Calculated properties

Mg<sub>6</sub>Sc<sub>5</sub>Y (#71) | r2SCAN | intensity reflection coefficient at 450 nm: 53 % | intensity reflection coefficient at 550 nm: 58 % | intensity reflection coefficient at 633 nm: 57 % | intensity reflection coefficient at 650 nm: 57 %
Y<sub>5</sub>As<sub>4</sub>S (#71) | r2SCAN | Y–As nearest-neighbor distance: 2.85 Å | Y–S nearest-neighbor distance: 2.88 Å
Ag<sub>2</sub>Pd<sub>8</sub>Rh (#12) | r2SCAN | unscreened plasma frequency: 4.70 eV | rms electron group velocity at E<sub>F</sub>: 3.67 ×10⁵ m/s | product of resistivity and mean free path: 11.9 ×10⁻¹⁶ Ω m² | minimum plasma frequency: 4.54 eV | ω<sub>p</sub>,max: 4.85 eV | ρ × λ (best axis): 10.8 ×10⁻¹⁶ Ω m²
Y2RhSnSi (C2/m) | r2SCAN | real part ε<sub>1</sub> of the complex permittivity for 633 nm light: 6.1 | ε<sub>2</sub> at 633 nm: 15
Ba2PdInO6 (Fm-3m) | r2SCAN | magnetisation μ<sub>0M</sub>: 0.084 T | electron spin polarisation at ε<sub>F</sub>: -99 %
Sc<sub>4</sub>P<sub>3</sub> (#166) | r2SCAN | lightness (L*): 63 | redness (a*): 0.00 | b*: -8 | chroma C*: 8
Hf2FeCu (Fm-3m) | r2SCAN | electronic density of states at the Fermi level N(E<sub>F</sub>): 0.66 per eV per atom
V<sub>2</sub>TiB (#63) | r2SCAN | volume-normalised absorption cross-section of a small spherical particle in water over 400–700 nm: 11 μm²/μm³ | volume-normalised absorption cross-section of a small spherical particle in water over 700–1350 nm: 4.1 μm²/μm³
CoCu<sub>3</sub>K<sub>2</sub>F<sub>12</sub> (#2) | r2SCAN+U | local magnetic moment on Co: 3.03 Bohr magnetons
Y4Bi2Sb (I-42d) | r2SCAN+rVV10 | E<sub>f</sub>: -1.04 eV/atom
CsAmTe2 (R-3m) | r2SCAN+rVV10 | average volume per atom: 40.9 Å³ per atom
V<sub>2</sub>AmYO<sub>8</sub> (#119) | r2SCAN | total magnetic moment per atom: 0.00 μ_B/atom
HfIrGe (P-62m), 193Ir Mössbauer spectrum | r2SCAN | Ir Mössbauer shift δ (w.r.t. Ir metal): -0.28 mm/s
GaInO<sub>3</sub> (#148) | r2SCAN | C<sub>11</sub>: 345 GPa | C<sub>12</sub>: 169 GPa | C<sub>13</sub>: 126 GPa | C<sub>33</sub>: 296 GPa | C<sub>44</sub>: 73.8 GPa | C<sub>14</sub>: 11.9 GPa
Ta<sub>3</sub>LiO<sub>8</sub> (#14) | r2SCAN | C<sub>44</sub>: 75.7 GPa | C<sub>55</sub>: 59.2 GPa | C<sub>66</sub>: 87.1 GPa | C<sub>15</sub>: -4.7 GPa | C<sub>25</sub>: -8.9 GPa | C<sub>35</sub>: -2.0 GPa
Pb<sub>2</sub>SbAt (#166) | r2SCAN+rVV10 | number of 5p electrons per antimony atom in filled states: 3.6 | centroid of the occupied Sb 5p PDOS (E<sub>F</sub> = 0): -2.70 eV | number of 6p electrons per astatine atom in filled states: 5.2 | centroid of the occupied At 6p PDOS (E<sub>F</sub> = 0): -3.35 eV